First-principles data

compound & space group & case & theory & specific surface energy [J m⁻²] \\
\hline
orthorhombic Lu3B5O12 (101) & Pmna & - & DFT (r2SCAN) & 1.57 \\
orthorhombic Li3AuZnAlAs3 (011) & C222_1 & - & DFT (r2SCAN) & 0.55 \\
tetragonal CuZnS2 (100) & I-42d & - & DFT (r2SCAN) & 0.62 \\
monoclinic Zr2TiO6 (10-1) & P2_1/c & - & DFT (r2SCAN) & 1.21 \\
orthorhombic molybdenum disilicide (MoSi2) & Fddd & (111) facet & DFT (r2SCAN) & 1.99 \\
Sr4TiNb3O12 & Im-3m & (310) surface & DFT (r2SCAN) & 1.41 \\
rhombohedral Ca2Pt3In (0001) & R-3m & - & DFT-PBEsol & 1.09 \\
Zr6BeB11 & P-62m & (11-22) surface & DFT (r2SCAN) & 2.96 \\